Calculated properties

Calculations on a (111)-oriented surface of Au4In in C2/m (outermost layer Au4In, subsurface Au4In) with DFT (r2SCAN) yield an isotropic surface stress f (tensile positive) of 3.1 N/m. Calculations on a (10-11)-oriented surface of Bi10Te3 in R-3m (outermost layer Bi, subsurface Te, Bi, Bi, Bi, Bi, Te, Bi, Bi and Bi) with r²SCAN+rVV10 yield an isotropic surface stress f (tensile positive) of 0.8 N/m.